gaseous HfF(NH3)⁻, triplet, anion of: amminefluorohafnium by ωB97X-D3(BJ) (remark: a ground state's spin is unsure; more diffuse functions might bind the anion more) => zero-point energy 0.999 eV, highest harmonic wavenumber 3329 cm-1
gaseous CrF, name: chromium monofluoride by ωB97X-D3(BJ) => zero-point energy 0.039 eV, harmonic wavenumber 630 cm-1
gaseous V(NH2)2, name: diamidovanadium by ωB97X-D3(BJ) => zero-point energy 1.315 eV, lowest harmonic wavenumber 119 cm-1, highest harmonic wavenumber 3643 cm-1
gaseous Mo(EtCp)(CO)⁻, triplet, anion of: carbonyl(ethylcyclopentadienyl)molybdenum by ωB97X-D3(BJ) (remark: a ground state's spin is unsure) => zero-point energy 4.008 eV
gaseous ZnMe(dmp), name: (3-dimethylaminopropyl)(methyl)zinc by ωB97X-D3(BJ) => zero-point energy 5.550 eV
gaseous TiF2(NH3)⁺, doublet, cation of: amminedifluorotitanium by ωB97X-D3(BJ) => zero-point energy 1.180 eV, lowest harmonic wavenumber 93 cm-1, highest harmonic wavenumber 3537 cm-1
gaseous SiI3, name: triiodosilyl radical by ωB97X-D3(BJ) => zero-point energy 0.087 eV
gaseous WO2(OMe)⁺, singlet, cation of: methoxodioxotungsten by ωB97X-D3(BJ) => zero-point energy 1.332 eV, lowest harmonic wavenumber 52 cm-1, highest harmonic wavenumber 3206 cm-1
gaseous TeH⁺, triplet, cation of: tellurium monohydride by ωB97X-D3(BJ) => zero-point energy 0.135 eV, harmonic wavenumber 2180 cm-1
gaseous dmamp⁺, singlet, rearranged, cation of: 1-dimethylamino-2-methyl-2-propoxyl radical by ωB97X-D3(BJ) => zero-point energy 5.487 eV
gaseous W(OH)4⁺, doublet, cation of: tetrahydroxotungsten by ωB97X-D3(BJ) => zero-point energy 1.447 eV
gaseous In(OH2)⁻, triplet, in loosely held pieces, anion of: aquaindium by ωB97X-D3(BJ) => zero-point energy 0.597 eV
gaseous RuH2F⁺, quintet, rearranged, cation of: fluorodihydridoruthenium by ωB97X-D3(BJ) => zero-point energy 0.405 eV
gaseous AlH2(PH3)⁻, singlet, anion of: dihydrido(phosphine)aluminium by ωB97X-D3(BJ) => zero-point energy 1.007 eV, lowest harmonic wavenumber 98 cm-1, highest harmonic wavenumber 2460 cm-1
gaseous LiCp, name: (cyclopentadienyl)lithium by ωB97X-D3(BJ) => zero-point energy 2.320 eV
gaseous In(NCO)3, name: tris(isocyanato)indium by ωB97X-D3(BJ) => zero-point energy 1.083 eV
gaseous MoH2F2, name: difluorodihydridomolybdenum by ωB97X-D3(BJ) (remark: a ground state's spin is unsure) => zero-point energy 0.457 eV, lowest harmonic wavenumber 174 cm-1, highest harmonic wavenumber 2044 cm-1
gaseous Nb(OH)4, name: tetrahydroxoniobium by ωB97X-D3(BJ) => zero-point energy 1.420 eV
gaseous W(CO)4(PH3)⁻, doublet, anion of: tetracarbonyl(phosphine)tungsten by ωB97X-D3(BJ) => zero-point energy 1.629 eV
gaseous Pt(CO)2(PF3)⁻, doublet, anion of: dicarbonyl(trifluorophosphine)platinum by ωB97X-D3(BJ) => zero-point energy 0.689 eV
gaseous InO(OH), name: hydroxooxoindium by ωB97X-D3(BJ) => zero-point energy 0.403 eV
gaseous BCl2(dmp), name: dichloro(3-dimethylaminopropyl)borane by ωB97X-D3(BJ) => zero-point energy 4.886 eV
gaseous GeCl3I⁺, doublet, cation of: trichloroiodogermane by ωB97X-D3(BJ) => zero-point energy 0.138 eV, lowest harmonic wavenumber 43 cm-1, highest harmonic wavenumber 527 cm-1
gaseous Zr(MeCp)2Me(OMe)⁺, doublet, cation of: methoxo(methyl)bis(methylcyclopentadienyl)zirconium by ωB97X-D3(BJ) => zero-point energy 8.209 eV
gaseous GaMe3(SMe2)⁺, doublet, cation of: (dimethyl sulfide)trimethylgallium by ωB97X-D3(BJ) => zero-point energy 5.014 eV
gaseous Mo(EtCp)H2⁻, quintet, anion of: (ethylcyclopentadienyl)dihydridomolybdenum by ωB97X-D3(BJ) (remark: a ground state's spin is unsure) => zero-point energy 4.057 eV
gaseous Zr(NCO)(OMe)3, name: (isocyanato)trimethoxozirconium by ωB97X-D3(BJ) => zero-point energy 3.760 eV
gaseous ZnMe(dmp)⁺, doublet, cation of: (3-dimethylaminopropyl)(methyl)zinc by ωB97X-D3(BJ) => zero-point energy 5.539 eV
gaseous Ga(NCO)⁻, doublet, anion of: (isocyanato)gallium by ωB97X-D3(BJ) => zero-point energy 0.328 eV, lowest harmonic wavenumber 8 cm-1, highest harmonic wavenumber 2299 cm-1
gaseous BrF5, name: bromine pentafluoride by ωB97X-D3(BJ) => zero-point energy 0.346 eV, lowest harmonic wavenumber 246 cm-1, highest harmonic wavenumber 724 cm-1
gaseous Hf(NMe2)2(OEt), name: bis(dimethylamido)(ethoxo)hafnium by ωB97X-D3(BJ) => zero-point energy 6.356 eV
gaseous Mo(allyl), name: (allyl)molybdenum by ωB97X-D3(BJ) => zero-point energy 1.874 eV